compound & space group & system & theory & remark & principal value of A(⁶⁹Ga) closest to zero [MHz] & intermediate-magnitude principal value of the ⁶⁹Ga hyperfine tensor [MHz] & largest-magnitude principal value of the ⁶⁹Ga hyperfine tensor [MHz] \\
\hline
InGaZnO4 & P2/m & Li on Zn's site next to Sn on Ga's site, Ga and Zn ordered in rows, charge +1, spin 1/2, about C1 symmetry, nucleus: Ga with 5 O at 1.85 to 2.12 Å, 1.97 Å from the atom with the most spin & hybrid DFT (HSE06) & the isotropic part lacks core polarization & -63.5 & -65.0 & -67.4 \\